- [Ga(C<sub>2</sub>H<sub>7</sub>NO)(C<sub>2</sub>H<sub>8</sub>NO)(OH)(H<sub>2</sub>O)<sub>2</sub>]³⁺ in aqueous solution, octahedral, singlet, ligand bound by 2 alcohol OH and 1 amine N, protonated at amine N and coordinated alcohol O ×2; ligand, in any protonation state: ethanolamine: B3LYP-D4/C-PCM with 12 explicit outer waters mean bond length from Ga to the ligand's alcohol OH 2.069 Å, Ga–N(ligand amine) distance (mean) 2.054 Å, mean Ga–OH bond distance 1.903 Å, average Ga–O distance to the coordinated water molecules 2.009 Å, number of hydrogen bonds donated to outer-sphere water molecules 9, number of solute–outer water hydrogen bonds with the solute as acceptor 1
- antipolar Pbca phase of Hf<sub>0.5</sub>Zr<sub>0.5</sub>O<sub>2</sub> with 6.25% Ge substitution on the cation sublattice, 0% biaxial strain relative to the polar phase's (111) plane, lowest-energy orientation for this phase, one Hf<sub>15</sub>Zr<sub>15</sub>Ge<sub>2</sub>O<sub>64</sub> SQS cell: r²SCAN+rVV10 (remark: not checked against measurements) short lattice constant of the pseudocubic cell 5.006 Å, intermediate axis length of the pseudocubic unit cell 5.061 Å, largest of the three pseudocubic cell lengths 5.239 Å
- a free-standing (001) film of 6 cation layers cut from polar orthorhombic (Pca21) HfO2, polar axis c, 1×2 cell, with 2 × (OH⁻ added on the positive face and H⁺ added on the negative face), doped with 2 Lu for Hf and 1 O vacancy per 52 Å² cell, dopants in the outermost cation layer at the polarization's negative face: one-shot HSE06 on r²SCAN+rVV10 orbitals and geometries (remark: not checked against measurements) solution energy (taking up bixbyite Lu2O3 and giving off monoclinic HfO2) -0.212 eV per Lu
- (2×1)-reconstructed Si(100) carrying one H on every dimer atom, etch step H2O2(g) → H2O (near the surface, with no covalent bond to it) + O (on the site's own Si and its neighbour Si), with the surface's Si-Si (the named bond) parted (the first reaction of H2O2 near the Si-Si dimer bond of (*Ge)(*Si)(*SiH)SiH; Ge in place of one of the site's Si neighbours), simulation cell with a 1.18 nm² cross-section parallel to the surface: HSE06-D3(BJ)//r²SCAN+rVV10 (remark: not checked against measurements) adsorption energy before reaction (negative if bound) -0.20 eV, reaction energy from the separated reactants to the product -5.25 eV
- (La, Al) co-doped Ruddlesden-Popper Sr<sub>2</sub>TiO<sub>4</sub> (1 La on Sr sites and 1 Al on Ti sites per 4 formula units), lowest-energy atomic arrangement found, Pmm2 after optimization at zero stress: HSE06 on r²SCAN+rVV10 geometries (remark: not checked against measurements) computed E<sub>gap</sub> 3.39 eV
- rutile tin dioxide, defect pair of substitutional F on the O site and substitutional N on the O site, lowest-energy configuration for each charge state: DD-r²SCAN (remark: not checked against measurements) (+/0) charge transition level above the VBM 2.62 eV, linear pressure coefficient of ε(+1/0) − E<sub>VBM</sub> -1 meV/GPa, pressure derivative of the (+1/0) level depth below the conduction-band minimum 54 meV/GPa
- self-trapped holes (a peroxide at charge +2) in amorphous In-Ga-Zn oxide (In:Ga:Zn = 2:1:3), on atoms within a few Å of an O site at the top of the valence band, originally bonded to Zn at 2.00 Å, Zn at 2.00 Å, Zn at 2.05 Å, In at 2.14 Å, Fermi level at the conduction band minimum, against the perfect film: DD-PBE0 (remark: a learned potential made the glass; not checked against measurements, and a related check on crystals missed; one site in one model) energy required to form the defect in charge state +2 3.53 eV
- Ru(10-15) slab with a HCOO adsorbate layer, 1.35 nm² of surface per periodic cell: rev-vdW-DF2 average formation energy per adsorbate at a coverage of 0.7 nm⁻², relative to gas-phase H<sub>2</sub>O, CH<sub>4</sub> and H<sub>2</sub> 0.05 eV, average formation energy per adsorbate at a coverage of 3.0 nm⁻², relative to gas-phase H<sub>2</sub>O, CH<sub>4</sub> and H<sub>2</sub> 0.17 eV, average formation energy per adsorbate at a coverage of 4.4 nm⁻², relative to gas-phase H<sub>2</sub>O, CH<sub>4</sub> and H<sub>2</sub> 0.28 eV, average formation energy per adsorbate at a coverage of 5.9 nm⁻², relative to gas-phase H<sub>2</sub>O, CH<sub>4</sub> and H<sub>2</sub> 0.38 eV, average formation energy per adsorbate at a coverage of 6.6 nm⁻², relative to gas-phase H<sub>2</sub>O, CH<sub>4</sub> and H<sub>2</sub> 0.52 eV, average formation energy per adsorbate at a coverage of 7.4 nm⁻², relative to gas-phase H<sub>2</sub>O, CH<sub>4</sub> and H<sub>2</sub> 0.64 eV
- amorphous Ta<sub>2</sub>O<sub>5</sub> surface with an OH density of 4.7 nm⁻², reaction O-H* + MoOCl4 → O-MoOCl3* + HCl, cell footprint 1.27 nm²: ωB97M-V//r²SCAN+rVV10 (remark: r2SCAN+rVV10 missed its lab check on barriers; a lower path may exist; a proton moves first, over the path's highest saddle; includes a surface proton's move; one patch of a glass that a learned potential made; other bonds change too; the slab has a lower form) ΔE‡ (from the adsorbed state) 0.33 eV
- Re substituting for Zr in free-standing monolayer 1T-ZrS<sub>2</sub>: rev-vdW-DF2 (remark: not checked against measurements) formation energy when neutral (from hcp Re and hcp Zr) 4.83 eV
- the gas-phase dissociative electron attachment e⁻ + GeCp2 → GeCp + Cp⁻: B2GP-PLYP-D3(BJ)//ωB97X-D3(BJ) (remark: not checked against measurements) thermochemical threshold E<sub>th</sub>(0 K) 1.05 eV
- amorphous SiO2 with 4.1 OH per nm², reaction O-[C8H11O2Si]* + MoO2Cl2 → O-MoOCl2(O[C8H11O2Si])* at a full inhibitor layer of trimethoxy(phenyl)silane (bound by SiPh(OMe)3 + H* → SiC8H11O2* + CH4O; 2.1 per nm²), 1.45 nm² cell, gas at 10 Pa: transition-state theory on rev-vdW-DF2//r²SCAN+rVV10 (remark: not checked against measurements; one patch of a glass that a learned potential made; the slab has a lower form; with estimated vibrations) log10 of the rate constant from the adsorbed state in s⁻¹ at 400 °C 3.4